formula & space group & case & method & DOS near E$_F$ (about ±0.2 eV) [states/eV per atom] \\
\hline
Ti6Cd2C & Fm-3m & on the lattice of Ti6Al2C & r²SCAN & 1.400 \\
V$_6$GaPt & #200 & - & SCAN & 1.128 \\